Computed values

Q: What does r2SCAN+D3(BJ) give for C4H12I4N2 (space group P-1) (at 3 GPa)?
A: The orientationally averaged effective hole mass (harmonic average) is 1.190 m_e.

Q: What does DFT (PBEsol) give for Li$_3$SbO$_4$ (space group No. 139) (in the unit cell of Li$_3$UO$_4$) (remark: doubtful)?
A: The orientationally averaged effective hole mass (harmonic average) is 1.899 m_e.

Task: estimate the DFT (r2SCAN) result for CuLiK$_4$AsP (space group No. 8) (remark: doubtful).
Answer: orientationally averaged effective hole mass (harmonic average) 2.081 m_e

Q: What does GLLB-SC give for gamma-TeO$_2$?
A: The orientationally averaged effective hole mass (harmonic average) is 3.874 m_e.

Q: What does mTASK give for argyrodite Li$_6$PSe$_5$Cl (remark: doubtful)?
A: The orientationally averaged effective hole mass (harmonic average) is 3.866 m_e.

Task: estimate the r2SCAN+D3(BJ) result for MoW$_2$Se$_6$ (space group No. 187).
Answer: orientationally averaged effective hole mass (harmonic average) 0.910 m_e

Task: estimate the DFT (PBEsol) result for ScGe$_3$O$_6$H$_3$ (space group No. 160).
Answer: orientationally averaged effective hole mass (harmonic average) 3.534 m_e

Q: What does BEEF-vdW give for H$_8$N$_2$ClF (space group No. 216) (at 2.5 gigapascals)?
A: The orientationally averaged effective hole mass (harmonic average) is 2.181 m_e.

Task: estimate the r2SCAN+rVV10 result for CAuClSe (space group Cmcm).
Answer: orientationally averaged effective hole mass (harmonic average) 1.189 m_e

Task: estimate the SCAN result for C$_{18}$H$_{10}$Cl$_2$N$_2$ (space group No. 14).
Answer: orientationally averaged effective hole mass (harmonic average) 3.556 m_e

Task: estimate the DFT (r2SCAN) result for ZnLuAlSe4 (space group I-4).
Answer: orientationally averaged effective hole mass (harmonic average) 1.591 m_e, Voigt–Reuss–Hill shear modulus 11.70 GPa, Hill-averaged Young's modulus 31.40 GPa, elastic stiffness constant C$_{11}$ 51.62 GPa and elastic stiffness constant C$_{12}$ 23.51 GPa

Q: What does hybrid DFT (HSE06) give for tetragonal SnSrO$_3$ (space group No. 140) (-3% (001) biaxial strain) (remark: doubtful)?
A: The orientationally averaged effective hole mass (harmonic average) is 3.376 m_e.

Q: What does DFT (PBEsol) give for GeI2 (space group P63mc) (on the lattice of GeAt2)?
A: The orientationally averaged effective hole mass (harmonic average) is 1.624 m_e.

Q: What does DFT (r2SCAN) give for GaAl4PAs4 (space group R3m) (+1.12% shear strain between [1-100] and [11-20])?
A: The orientationally averaged effective hole mass (harmonic average) is 0.271 m_e, the E$_{strain}$ is 0.445 meV atom⁻¹ and the τ$_{shear}$ is 0.571 GPa.

Task: estimate the DFT-LDA result for Al$_2$SeSCl$_2$ (space group No. 6) (uniaxially strained by +2.4% along [010]) (remark: doubtful).
Answer: orientationally averaged effective hole mass (harmonic average) 1.369 m_e

Task: estimate the r2SCAN+D3(BJ) result for fcc Rn (remark: doubtful).
Answer: orientationally averaged effective hole mass (harmonic average) 1.165 m_e

Task: estimate the r2SCAN+rVV10 result for SnCdO$_2$ (space group No. 25) (at 8 gigapascals) (remark: doubtful).
Answer: orientationally averaged effective hole mass (harmonic average) 0.392 m_e

Task: estimate the SCAN+rVV10 result for Pb$_2$SeS (space group No. 115).
Answer: orientationally averaged effective hole mass (harmonic average) 0.544 m_e

Task: estimate the DFT-LDA result for InF3 (space group R-3c) (-1% biaxial strain in the (0001) plane) (remark: doubtful).
Answer: orientationally averaged effective hole mass (harmonic average) 3.344 m_e

Q: What does TASK give for SrSiCl$_6$ (space group No. 225) (remark: doubtful)?
A: The orientationally averaged effective hole mass (harmonic average) is 2.507 m_e.

Q: What does EV93 give for PbMg5Se4Te2 (space group P3m1)?
A: The orientationally averaged effective hole mass (harmonic average) is 0.593 m_e.

Task: estimate the DFT (r2SCAN) result for CaCu2Se2 (space group P-3m1) (on the lattice of CaCu2S2).
Answer: orientationally averaged effective hole mass (harmonic average) 0.330 m_e

Q: What does DFT (r2SCAN) give for Xe (space group No. 229) (at 2 gigapascals) (remark: doubtful)?
A: The orientationally averaged effective hole mass (harmonic average) is 1.052 m_e.

Q: What does WC give for AgHF$_2$ (space group No. 194) (remark: doubtful)?
A: The orientationally averaged effective hole mass (harmonic average) is 5.252 m_e.

Task: estimate the DFT (r2SCAN) result for Ti$_3$Sr$_2$BaO$_9$ (space group No. 164) (uniaxially strained by +1.6% along [11-20]) (remark: doubtful: the result may have an error that comes from the set-up or the analysis).
Answer: orientationally averaged effective hole mass (harmonic average) 1.235 m_e

Q: What does rSCAN give for Al$_3$SbO$_7$ (space group No. 160) (in the unit cell of Al$_3$PO$_7$)?
A: The orientationally averaged effective hole mass (harmonic average) is 2.015 m_e.

Task: estimate the DFT-LDA result for C$_3$H$_3$N$_7$O$_3$ (space group No. 2).
Answer: orientationally averaged effective hole mass (harmonic average) 4.536 m_e

Task: estimate the DFT (PBEsol) result for SrPtO3 (space group Imma) (remark: doubtful: the gap is so narrow that the bands may be inverted).
Answer: orientationally averaged effective hole mass (harmonic average) 1.706 m_e

Q: What does r2SCAN+D3(BJ) give for C8H6N2O2S4 (space group P-1) (at 0.5 GPa)?
A: The orientationally averaged effective hole mass (harmonic average) is 0.727 m_e.

Q: What does vdW-DF-cx give for KCsI$_2$O$_6$ (space group No. 6) (+1.5% equibiaxial strain in (001), other strain components zero)?
A: The orientationally averaged effective hole mass (harmonic average) is 1.153 m_e.

Task: estimate the r2SCAN+D3(BJ)-ATM result for C$_7$H$_3$ClN$_2$O$_2$ (space group No. 2) (at 1.5 gigapascals) (remark: doubtful).
Answer: orientationally averaged effective hole mass (harmonic average) 3.529 m_e

Q: What does DFT (r2SCAN) give for Al$_4$GaP$_2$As$_3$ (space group No. 160) (sheared by +3.6% between the [11-20] and [0001] axes)?
A: The orientationally averaged effective hole mass (harmonic average) is 0.267 m_e, the E$_{strain}$ is 3.786 meV atom⁻¹ and the τ$_{shear}$ is 1.537 GPa.